Crystal	Space group	Theory	Average distance from the Pd site to its 10 nearest neighbors [Å]
Pt2Pd2GeSi3	Pm	DFT (PBEsol)	2.682
ordered PdGe$_{0.25}$Si$_{0.75}$	Pm	DFT (PBEsol)	2.668
ordered PdSi$_{0.25}$Ge$_{0.75}$	Pm	DFT (PBEsol)	2.707
ordered PdGe$_{0.5}$Si$_{0.5}$	P2$_{1}$/m	DFT (PBEsol)	2.691